At the r2SCAN+rVV10 level, the etch step *WOCl + *Cl → WOCl2(g) (the W is an adatom, and takes Cl from the terrace) on W(110) with 3.5 Cl/nm² on the terrace (lateral cell area of 1.13 nm²) (remark: not checked against measurements) shows an E_act of 1.13 eV and a backward barrier from an intermediate of 0.03 eV.
At the r2SCAN molecular dynamics level, the recoil ejection of Si from the surface of bare Si(100), with buckled dimers (p(2×2)) (kick 25° from the outward normal at a random open azimuth to the Si atom, which has 3 Si-Si bonds to the surface and is outermost, 1.18 nm² cell at 0 K, one trajectory after a recoil of 9.555 eV) shows a ΔPE at 7.89 fs of 0.90 eV, a ΔPE at 15.16 fs of 2.34 eV, a ΔPE at 23.26 fs of 3.71 eV, a ΔPE at 34 fs of 4.82 eV, a ΔPE at 46.1 fs of 5.39 eV and a ΔPE at 61.23 fs of 5.76 eV.
According to r2SCAN + transition-state theory, oxygen vacancy in amorphous In–Ga–Zn–O (In:Ga:Zn = 5:1:6) (realization no. 3 of the 162-atom cell) (remark: a learned potential made the glass; not checked against measurements; corrected for the glass's own relaxation) has a log₁₀(D / cm² s⁻¹) in charge state +2 at 100 °C of -22.9, a log₁₀(D / cm² s⁻¹) in charge state +2 at 200 °C of -18.6, a log₁₀(D / cm² s⁻¹) in charge state +2 at 300 °C of -15.8 and a log₁₀(D / cm² s⁻¹) in charge state +2 at 400 °C of -13.9.
According to DD-PBE0 on HSE06 geometries, N on O's site in bixbyite In2O3 [Ia-3] (charge +3, spin 1, about C1 symmetry, nucleus: In with 5 O at 2.09 to 2.19 Å, 2.62 Å from the atom with the most spin) has an e²Qq/h of ¹¹⁵In of 295 MHz and a spin-up minus spin-down electron count in the atom's Voronoi cell of 0.011 electrons.
According to DFT (PBEsol), Gd-doped wurtzite Al0.83Sc0.17N with Gd on 12.5% of cation sites (no applied stress, one quasirandom Al34Sc8Gd6N48 supercell, lowest-energy route found for polarity inversion of 48 f.u., path unconstrained) (remark: not checked against measurements) has a ΔE_sw (switching barrier) of 45.1 meV per formula unit.
According to r2SCAN+SOC + Boltzmann transport with a constant mean free path, Tl5Ca3 [Cmcm] (r2SCAN cell and atomic positions, with c > a > b) (remark: the same calculation in r2SCAN missed its lab check) has a 1/(e·abs(mean R_H)) at 295 K of 1.75 ×10²² cm⁻³ and a Hall mobility at 295 K divided by the mean free path in nm of 1.04 cm² V⁻¹ s⁻¹.
According to rev-vdW-DF2, MoO2Br2* on Mo(321) (remark: this method missed its lab check on binding energies; some starts fell apart, so it may be short-lived) has an adsorption free energy in the harmonic approximation at 200 °C and 10 Pa of -5.04 eV, an adsorption free energy in the harmonic approximation at 300 °C and 10 Pa of -4.75 eV and an adsorption free energy in the harmonic approximation at 400 °C and 10 Pa of -4.46 eV.
According to hybrid DFT (HSE06), an N dangling bond (backed by two Si) with added H near the interface of SiO2 on Si3N4 (model 2) (0.9 angstroms inside the Si3N4 (amorphous) from interface 2) (remark: one site in one model; shallow levels aren't counted; a lower structure may be missing) has an equilibrium charge state over the entire bandgap of amorphous Si3N4 of 0.00 e.
At the r2SCAN+rVV10//rev-vdW-DF2 level, the reaction Me-amd* → CH3NC(CH3)NCH2* + H* on Ni-terminated δ-Ni2Si(100) (axes b < a < c) (Me-amd: N,N'-dimethylacetamidinate) (remark: not checked against measurements) shows an energy change of the surface reaction, each species adsorbed on its own of 0.16 eV.
At the r2SCAN+rVV10 level, the reaction Si-O + HF → Si-F + H-O of one molecule with one Si-O bond in non-crystalline SiO2 with 1 mol of OH per 6 mol of Si (simulation cell Si36O75H6) (for one 1.61 Å Si–O bond chosen for its low-energy transition state, attacked Si coordinated by 4 O, leaving O by 2 Si, Si–O–Si angle 130°) (remark: the glass is a bond-switching model; the attacked bond doesn't fully break) shows a zero-point energy correction to the transition-state energy relative to the free gas and the empty glass of 0.01 eV and a ΔE_ZPE for the reaction (starting from the free gas and the empty glass) of 0.11 eV.
At the optB88-vdW//r2SCAN+rVV10 level, the reaction HfCl4 → HfCl3* + Cl* on Co(0001) with 1 ML of H in fcc hollow sites (lateral cell area: 0.84 nm²) (remark: r2SCAN+rVV10 missed its lab check on barriers; a higher saddle may lie on the way) shows a transition-state energy relative to the adsorbed state of 0.99 eV and an E_TS − E(separated reactants) of 0.43 eV.
According to DFT (r2SCAN), an O atom (bonded to 1 In and 3 Zn; 3.74 Å from the defect) at an O vacancy holding one H (charge -1; as H on metal; the missing O was bonded to 1 In and 3 Zn; nearest metals Zn at 1.7 Å, Zn at 1.9 Å, Zn at 2.6 Å, In at 3.1 Å and Ga at 3.3 Å) in InGaZnO4 in the amorphous phase (remark: such values missed their lab check; a learned potential made the glass; metals trap two of the electrons, and in HSE06 such forms are almost never as stable as charge +1) has a NQCC C_Q for ¹⁷O of -2.37 MHz and an asymmetry parameter of the nuclear quadrupole interaction of 0.73.
At the PBEsol ΔSCF on r2SCAN geometries level, H in an interstitial position in ZrHfO4 [Pc] (polar orthorhombic phase, Hf and Zr in alternate (001) planes, charge +1, atom: Zr with 7 O at 2.02 to 2.32 Å, 4.3 Å from the defect) (remark: such values missed their lab check, which had only other elements) shows a Zr 3d binding energy shift with respect to the pristine bulk of 0.18 eV.
At the r2SCAN+rVV10 level, the etch step (*N)2SiF2 + FNO(g) → (*N)SiF3 + *N(NO) (FNO breaking the Si-N back bond; once the site has reacted with 1 HF; the site also has a dative bond to *NH2) on beta-Si3N4 (0001) surface bearing 6.0 NH2 and 6.0 NH per nm² (lateral cell area of 1.50 nm²) shows a ZPE correction to the activation energy from the adsorbed state of 0.02 eV, a ZPE(TS) − ZPE(separated reactants) of 0.05 eV, a zero-point energy change upon adsorption prior to reaction of 0.02 eV and a zero-point correction to ΔE_r, infinitely separated reactants to product of 0.09 eV.
According to DFT (r2SCAN), Cr in an interstitial position in cubic BN (remark: a lower state may be missing) has a N_unpaired (q = +3) of 3, a N_unpaired (q = +2) of 2, a N_unpaired (q = +1) of 1, a N_unpaired (q = 0) of 0.0, a m_loc(Cr), q = +3, PAW-sphere projection of 2.09 Bohr magnetons and a m_loc(Cr), q = +2, PAW-sphere projection of 1.42 Bohr magnetons.
According to DFT (r2SCAN), interstitial H in amorphous Ga2O3 (charge +1, as a hydroxyl whose O is bonded to Ga at 1.88 Å, Ga at 1.94 Å, with the next O 2.17 Å from H) (remark: a learned potential made the glass; this method's wavenumbers just missed their lab check) has a calculated harmonic O-H stretch frequency of 3550 cm^-1, a d_O-H of 0.976 Å and a Bader charge on H of 0.63 e.